Relaxed structures from a DFT study of these cases:
- Br in place of one Ti atom 2.2 Å below the TiN(100) surface
- Br in place of one Ti atom 4.2 Å below the TiN(100) surface

They can include metastable forms, forms that only their symmetry keeps from distorting, and reference structures, such as a clean host or a free molecule. Many lattices were held, and may come from another functional. Learned potentials proposed many of the starting structures, and made any amorphous part.

A slab (1 Br, 48 N and 47 Ti atoms), relaxed in rev-vdW-DF2 with the first 32 atoms held:
96
Lattice="8.4645 0 0 0 8.4645 0 0 0 24.1" pbc="T T F"
N 0 0 5.5
Ti 2.116 0 5.5
N 4.232 0 5.5
Ti 6.348 0 5.5
Ti 0 2.116 5.5
N 2.116 2.116 5.5
Ti 4.232 2.116 5.5
N 6.348 2.116 5.5
N 0 4.232 5.5
Ti 2.116 4.232 5.5
N 4.232 4.232 5.5
Ti 6.348 4.232 5.5
Ti 0 6.348 5.5
N 2.116 6.348 5.5
Ti 4.232 6.348 5.5
N 6.348 6.348 5.5
Ti 0 0 7.616
N 2.116 0 7.616
Ti 4.232 0 7.616
N 6.348 0 7.616
N 0 2.116 7.616
Ti 2.116 2.116 7.616
N 4.232 2.116 7.616
Ti 6.348 2.116 7.616
Ti 0 4.232 7.616
N 2.116 4.232 7.616
Ti 4.232 4.232 7.616
N 6.348 4.232 7.616
N 0 6.348 7.616
Ti 2.116 6.348 7.616
N 4.232 6.348 7.616
Ti 6.348 6.348 7.616
Ti 2.116 0.002 9.73
Ti 6.349 0.008 9.729
Ti 0.002 2.116 9.73
N 2.116 2.116 9.743
Ti 4.23 2.116 9.726
N 6.349 2.116 9.739
Ti 2.116 4.23 9.726
N 4.234 4.234 9.742
Ti 6.349 4.225 9.723
N 8.462 4.234 9.741
Ti 0.008 6.349 9.728
N 2.116 6.349 9.739
Ti 4.224 6.349 9.723
N 6.349 6.349 9.701
N 4.234 8.462 9.741
N 8.463 8.463 9.732
N 6.35 0.005 11.831
N 4.236 2.115 11.825
N 8.46 2.114 11.827
N 2.116 4.236 11.825
N 6.35 4.229 11.827
N 0.005 6.349 11.831
N 4.229 6.349 11.828
Ti 6.348 6.348 11.778
N 2.115 8.46 11.827
Ti 2.116 2.115 11.891
Ti 6.349 2.118 11.857
Ti 4.239 4.238 11.88
Ti 8.458 4.242 11.873
Ti 2.119 6.349 11.857
Ti 4.243 8.458 11.873
Ti 8.454 8.455 11.858
Ti 2.087 0.015 13.943
Ti 0.015 2.087 13.942
Ti 4.213 2.116 13.938
Ti 2.116 4.213 13.938
N 6.353 6.353 13.893
N 2.114 2.113 13.987
N 6.346 2.118 13.966
N 4.24 4.239 13.982
N 8.459 4.24 13.981
Ti 6.349 4.323 13.951
N 2.118 6.346 13.966
Ti 4.324 6.349 13.952
Ti 8.38 6.375 13.956
Ti 6.375 8.38 13.957
N 4.24 8.459 13.981
N 8.459 8.459 14.01
Ti 6.35 2.121 15.938
Ti 8.398 4.297 15.947
Ti 2.121 6.349 15.938
Ti 4.297 8.399 15.947
N 6.334 0.101 16.019
Ti 2.102 2.103 15.966
N 6.351 4.135 16.034
Ti 4.296 4.295 15.952
N 0.101 6.334 16.019
N 4.135 6.351 16.033
N 4.239 2.116 16.092
N 8.455 2.138 16.051
N 2.116 4.239 16.092
N 2.138 8.455 16.051
Ti 8.362 8.36 16.157
Br 0.011 0.016 18.665

A slab (1 Br, 48 N and 47 Ti atoms), relaxed in rev-vdW-DF2 with the first 32 atoms held:
96
Lattice="8.4645 0 0 0 8.4645 0 0 0 24.1" pbc="T T F"
N 0 0 5.5
Ti 2.116 0 5.5
N 4.232 0 5.5
Ti 6.348 0 5.5
Ti 0 2.116 5.5
N 2.116 2.116 5.5
Ti 4.232 2.116 5.5
N 6.348 2.116 5.5
N 0 4.232 5.5
Ti 2.116 4.232 5.5
N 4.232 4.232 5.5
Ti 6.348 4.232 5.5
Ti 0 6.348 5.5
N 2.116 6.348 5.5
Ti 4.232 6.348 5.5
N 6.348 6.348 5.5
Ti 0 0 7.616
N 2.116 0 7.616
Ti 4.232 0 7.616
N 6.348 0 7.616
N 0 2.116 7.616
Ti 2.116 2.116 7.616
N 4.232 2.116 7.616
Ti 6.348 2.116 7.616
Ti 0 4.232 7.616
N 2.116 4.232 7.616
Ti 4.232 4.232 7.616
N 6.348 4.232 7.616
N 0 6.348 7.616
Ti 2.116 6.348 7.616
N 4.232 6.348 7.616
Ti 6.348 6.348 7.616
Ti 4.245 2.123 9.642
Ti 0.002 2.116 9.741
N 2.102 2.112 9.725
Ti 2.109 4.238 9.736
N 4.234 4.247 9.72
Ti 6.357 4.228 9.749
Ti 0.007 6.336 9.746
Ti 4.236 6.333 9.734
N 4.235 8.462 9.718
N 6.355 2.115 9.763
N 0.001 4.226 9.76
N 2.12 6.347 9.761
N 6.352 6.348 9.762
N 0.001 8.46 9.759
Ti 2.102 8.454 9.751
Ti 6.37 8.462 9.752
N 4.114 2.258 11.512
Ti 4.218 8.455 11.736
N 2.116 4.233 11.844
N 2.131 -0.001 11.869
Ti 2.109 2.115 11.856
Ti 6.33 2.126 11.904
N 8.451 2.101 11.859
Ti 0 4.208 11.918
N 6.355 4.226 11.866
Ti 4.238 4.253 11.87
N 0.011 6.336 11.857
Ti 6.349 6.347 11.934
Ti 2.138 6.351 11.924
N 4.245 6.359 11.857
Ti 0.016 8.458 11.919
N 6.361 8.454 11.865
Br 4.575 1.558 13.594
Ti 0.07 2.077 13.957
N 0.05 4.207 14.037
Ti 2.188 4.162 13.965
Ti 6.368 4.21 13.996
Ti 0.039 6.316 13.97
Ti 4.256 6.281 13.956
Ti 2.177 8.431 14.009
N 2.093 2.083 14.089
N 4.276 4.223 14.066
N 2.138 6.295 14.051
N 6.381 6.322 14.062
N 0.023 8.425 14.057
Ti 6.317 8.437 14.059
N 6.653 2.185 14.264
N 4.166 8.073 14.564
Ti 2.202 2.064 16.047
Ti 4.274 4.135 16.034
Ti 0.065 4.182 16.013
Ti 2.137 6.26 16.038
Ti 0.053 8.421 16.037
Ti 6.418 2.094 16.143
N 2.16 4.165 16.146
Ti 6.402 6.267 16.051
N 0.081 2.069 16.247
N 6.411 4.181 16.197
N 0.046 6.283 16.182
N 2.125 8.393 16.27
N 6.41 8.4 16.254
N 4.271 2.075 16.428
N 4.272 6.193 16.374
Ti 4.242 8.325 16.355

A slab (1 Br, 48 N and 47 Ti atoms), relaxed in rev-vdW-DF2 with the first 32 atoms held:
96
Lattice="8.4645 0 0 0 8.4645 0 0 0 24.1" pbc="T T F"
N 0 0 5.5
Ti 2.116 0 5.5
N 4.232 0 5.5
Ti 6.348 0 5.5
Ti 0 2.116 5.5
N 2.116 2.116 5.5
Ti 4.232 2.116 5.5
N 6.348 2.116 5.5
N 0 4.232 5.5
Ti 2.116 4.232 5.5
N 4.232 4.232 5.5
Ti 6.348 4.232 5.5
Ti 0 6.348 5.5
N 2.116 6.348 5.5
Ti 4.232 6.348 5.5
N 6.348 6.348 5.5
Ti 0 0 7.616
N 2.116 0 7.616
Ti 4.232 0 7.616
N 6.348 0 7.616
N 0 2.116 7.616
Ti 2.116 2.116 7.616
N 4.232 2.116 7.616
Ti 6.348 2.116 7.616
Ti 0 4.232 7.616
N 2.116 4.232 7.616
Ti 4.232 4.232 7.616
N 6.348 4.232 7.616
N 0 6.348 7.616
Ti 2.116 6.348 7.616
N 4.232 6.348 7.616
Ti 6.348 6.348 7.616
Ti 4.234 2.114 9.546
N 0 0.004 9.772
Ti 2.12 0.005 9.764
Ti 6.344 0.004 9.764
Ti -0.001 2.116 9.762
N 2.096 2.116 9.753
N 6.368 2.116 9.753
N 0 4.229 9.772
Ti 2.121 4.227 9.764
Ti 6.343 4.228 9.764
N 4.232 4.252 9.753
Ti 0 6.348 9.767
N 2.12 6.348 9.772
Ti 4.232 6.349 9.762
N 6.345 6.348 9.772
N 4.232 8.445 9.754
N 4.23 2.119 11.349
Ti 0 0.017 11.937
N 2.123 0.008 11.892
N 6.34 0.008 11.891
N 0 2.116 11.879
Ti 0 4.216 11.937
N 2.123 4.225 11.892
N 6.34 4.225 11.892
N 0 6.349 11.873
Ti 2.132 6.349 11.937
N 4.232 6.349 11.879
Ti 6.331 6.349 11.937
Ti 4.232 0.125 11.986
Ti 2.239 2.117 11.987
Ti 6.224 2.117 11.985
Ti 4.232 4.109 11.987
Br 4.232 2.116 13.548
Ti -0.001 2.117 13.966
Ti 2.077 4.271 14.036
Ti 6.386 4.271 14.036
Ti 0 6.349 13.99
Ti 4.232 6.349 13.966
Ti 2.077 8.427 14.036
Ti 6.386 8.426 14.036
N -0.001 0.002 14.063
N -0.001 4.231 14.063
N 2.117 6.349 14.063
N 6.346 6.349 14.063
N 1.947 2.117 14.205
N 6.517 2.117 14.205
N 4.232 4.401 14.205
N 4.232 8.296 14.205
Ti -0.001 0.011 16.056
Ti 4.232 0.015 16.109
Ti 2.13 2.117 16.109
Ti 6.334 2.117 16.109
Ti -0.001 4.222 16.056
Ti 4.232 4.218 16.109
Ti 2.126 6.349 16.056
Ti 6.337 6.349 16.056
N 2.107 4.241 16.224
N 6.356 4.241 16.224
N -0.001 6.349 16.198
N 2.107 8.456 16.224
N 6.357 8.456 16.224
N -0.001 2.117 16.276
N 4.232 6.349 16.276
N 4.232 2.117 16.44

A slab (1 Br, 48 N and 47 Ti atoms), relaxed in rev-vdW-DF2 with the first 32 atoms held:
96
Lattice="8.4645 0 0 0 8.4645 0 0 0 24.1" pbc="T T F"
N 0 0 5.5
Ti 2.116 0 5.5
N 4.232 0 5.5
Ti 6.348 0 5.5
Ti 0 2.116 5.5
N 2.116 2.116 5.5
Ti 4.232 2.116 5.5
N 6.348 2.116 5.5
N 0 4.232 5.5
Ti 2.116 4.232 5.5
N 4.232 4.232 5.5
Ti 6.348 4.232 5.5
Ti 0 6.348 5.5
N 2.116 6.348 5.5
Ti 4.232 6.348 5.5
N 6.348 6.348 5.5
Ti 0 0 7.616
N 2.116 0 7.616
Ti 4.232 0 7.616
N 6.348 0 7.616
N 0 2.116 7.616
Ti 2.116 2.116 7.616
N 4.232 2.116 7.616
Ti 6.348 2.116 7.616
Ti 0 4.232 7.616
N 2.116 4.232 7.616
Ti 4.232 4.232 7.616
N 6.348 4.232 7.616
N 0 6.348 7.616
Ti 2.116 6.348 7.616
N 4.232 6.348 7.616
Ti 6.348 6.348 7.616
N 0 0.003 9.748
Ti 2.117 0.001 9.731
N 4.232 0 9.745
Ti 6.345 0.002 9.739
Ti 0.008 2.116 9.733
N 2.116 2.116 9.745
Ti 4.223 2.107 9.681
N 6.348 2.116 9.728
N 0.002 4.229 9.738
Ti 2.118 4.228 9.739
N 4.232 4.232 9.728
Ti 6.347 4.231 9.743
Ti 0.001 6.35 9.736
N 2.119 6.348 9.748
Ti 4.232 6.357 9.733
N 6.345 6.351 9.738
N 2.117 0.001 11.831
N 6.343 0.01 11.831
N 4.227 2.111 11.777
N 8.461 2.119 11.823
N 2.126 4.227 11.831
N 6.346 4.229 11.814
N 4.235 6.345 11.822
N 0.003 6.351 11.812
Ti -0.001 0.001 11.887
Ti 4.229 0.05 11.913
Ti 2.166 2.113 11.913
Ti 6.28 2.116 11.852
Ti 0.009 4.234 11.866
Ti 4.233 4.164 11.852
Ti 2.117 6.348 11.887
Ti 6.35 6.357 11.865
Ti 2.135 0.019 13.94
Ti 6.327 0.083 13.925
N 6.439 2.128 13.919
Ti 8.416 2.127 13.909
Ti 2.199 4.211 13.924
Ti 6.306 4.19 13.879
N 4.244 4.323 13.918
Ti 4.243 6.3 13.909
Ti 0.009 6.357 13.899
N 8.45 0.011 13.991
N 2.004 2.112 13.97
N 0.008 4.241 13.962
N 2.127 6.333 13.991
N 6.357 6.357 13.962
N 4.228 8.353 13.97
Br 4.262 2.146 15.298
Ti 1.888 2.132 15.948
Ti 0.019 4.289 15.921
Ti 6.405 6.368 15.921
Ti 4.247 8.236 15.948
N 6.434 4.318 15.952
Ti 2.103 6.32 15.965
Ti 8.436 8.451 15.965
N 2.118 0.002 16.127
N 6.323 0.014 16.133
N 2.13 4.207 16.133
N 0.017 6.366 16.111
N 8.415 2.156 16.216
N 4.272 6.299 16.216
Ti 6.383 2.298 16.498
Ti 4.417 4.265 16.501
N 5.219 3.101 17.741

A slab (1 Br, 48 N and 47 Ti atoms), relaxed in rev-vdW-DF2 with the first 32 atoms held:
96
Lattice="8.4645 0 0 0 8.4645 0 0 0 24.1" pbc="T T F"
N 0 0 5.5
Ti 2.116 0 5.5
N 4.232 0 5.5
Ti 6.348 0 5.5
Ti 0 2.116 5.5
N 2.116 2.116 5.5
Ti 4.232 2.116 5.5
N 6.348 2.116 5.5
N 0 4.232 5.5
Ti 2.116 4.232 5.5
N 4.232 4.232 5.5
Ti 6.348 4.232 5.5
Ti 0 6.348 5.5
N 2.116 6.348 5.5
Ti 4.232 6.348 5.5
N 6.348 6.348 5.5
Ti 0 0 7.616
N 2.116 0 7.616
Ti 4.232 0 7.616
N 6.348 0 7.616
N 0 2.116 7.616
Ti 2.116 2.116 7.616
N 4.232 2.116 7.616
Ti 6.348 2.116 7.616
Ti 0 4.232 7.616
N 2.116 4.232 7.616
Ti 4.232 4.232 7.616
N 6.348 4.232 7.616
N 0 6.348 7.616
Ti 2.116 6.348 7.616
N 4.232 6.348 7.616
Ti 6.348 6.348 7.616
N 4.235 0.003 9.746
N 8.462 0.003 9.746
Ti 0.007 2.116 9.726
N 2.116 2.116 9.735
Ti 4.226 2.116 9.726
N 6.348 2.116 9.749
N 4.235 4.23 9.746
Ti 6.348 4.239 9.726
N 8.462 4.23 9.746
Ti 2.116 4.259 9.743
Ti 0.026 6.348 9.743
N 2.116 6.348 9.669
Ti 4.206 6.348 9.743
N 6.348 6.348 9.735
Ti 2.116 8.438 9.743
Ti 6.348 8.458 9.726
N 2.116 0.162 11.772
N 0.002 2.116 11.832
N 4.23 2.116 11.832
N 2.116 4.07 11.772
N 6.348 4.234 11.832
N 4.394 6.348 11.772
N 8.303 6.348 11.772
N 6.348 8.462 11.832
Ti 4.263 0.031 11.881
Ti 8.433 0.031 11.881
Ti 2.116 2.116 11.912
Ti 6.348 2.116 11.89
Ti 4.263 4.201 11.881
Ti 8.433 4.201 11.881
Ti 6.348 6.348 11.912
Br 2.116 6.348 12.446
Ti 0.003 2.116 13.951
N 2.116 2.116 14.027
Ti 4.229 2.116 13.951
N 6.348 2.116 13.995
N 0.007 4.239 14.014
N 4.225 4.239 14.014
Ti 6.348 4.235 13.951
Ti 2.116 4.367 13.954
Ti 0.135 6.348 13.955
Ti 4.098 6.348 13.954
N 6.348 6.348 14.027
Ti 2.116 8.33 13.955
N 0.007 8.457 14.014
N 4.225 8.457 14.014
Ti 6.348 8.461 13.951
N 2.116 6.348 14.708
Ti 4.252 0.02 15.999
Ti 8.445 0.02 15.999
Ti 2.116 2.116 15.999
Ti 6.348 2.116 15.968
Ti 4.253 4.211 15.999
Ti 8.444 4.212 15.999
Ti 6.348 6.348 15.999
N 6.348 0.005 16.15
N 4.238 2.116 16.15
N 8.459 2.116 16.15
N 6.348 4.226 16.15
N 2.116 0.047 16.254
N 2.116 4.186 16.255
N 4.279 6.348 16.255
N 8.418 6.348 16.254
Ti 2.117 6.346 16.47
